1. Cr2Ga0.25Al0.75C in P63/mmc, random alloy: r2SCAN meta-GGA mean sizes of spin moments in atomic spheres (Cr) 1.35 μB, mean sizes of spin moments in atomic spheres (C) 0.10 μB
2. 2H-AgNiO₂ in P6₃/mmc, No. 194, (101̄1) surface, a half layer of Ni termination above O: r2SCAN meta-GGA outer atoms move out from slab middle (Ni) -0.40 Å
3. tetragonal Sr₂Au₃InGe₄ in P4̄m2, No. 115, (001) surface, Sr termination above Au and, on the other side, Ge termination above AuIn: r2SCAN meta-GGA mean surface energy 1.10 J/m², mean tensile surface stress averaged over directions 0.2 N/m
4. monoclinic HfZrO₄ in Pc, No. 7, Si–La complex (Si_Hf–La_Zr), long-range-ordered alloy: HSE06 hybrid DFT (remark: the host may rearrange around La_Zr–Si_Hf(+1); the host may rearrange around La_Zr–Si_Hf(+2)) transition level above valence band (+2/+1) 0.42 eV, transition level below conduction band (+2/+1) 5.16 eV
5. (NiₓFe₁₋ₓ)₂GeO₄ (x = 0.25) in Fd3̄m, No. 227, statistically disordered mixed crystal: r2SCAN+U formation energy -1.7 eV/atom
6. monoclinic CsKZrS₃ in C2/c, No. 15, Cs-site Ba, at the allowed chemical potentials that minimize its formation energy: r2SCAN+rVV10 with HSE06 band edges (remark: further charges may be stable) formation energy with Fermi level in mid gap -0.05 eV
7. monoclinic Ba₂P₂Se₆ in P2₁/c, No. 14, Ba-site vacancy, at the allowed chemical potentials that minimize its formation energy: r2SCAN+rVV10 with HSE06 band edges formation energy with Fermi level in mid gap 0.31 eV
8. monoclinic CoAsO₄ in C2/m, No. 12: r2SCAN+U+rVV10 theoretical layer band gap 3.04 eV, theoretical layer least direct gap 3.21 eV